DFT results

LDA predicts that the neutral Vac$_{\mathrm{Sn}}$ defect in Sn$_{2}$SiGeO$_{8}$ (Immm, #71) (24-atom supercell, referenced to the pure elements) (remark: doubtful: it includes the strain energy of another functional's geometry) has an energy of formation of 10.80 eV.
PBEsol predicts that a sheet of Al$_{8}$Te$_{4}$SeS$_{3}$ has a calculated bandgap energy of 1.04 eV.
r²SCAN+D3(BJ) predicts that a sheet of PbF$_{4}$ (I4/mmm, #139) (2L) has a cleavage energy E$_{cl}$ of 0.39 J m⁻².
PBEsol predicts that the (110) surface of ZrHf$_{2}$CN$_{2}$ (I4mm, #107) (4.5 Å thick) has a work function Φ of 2.63 eV.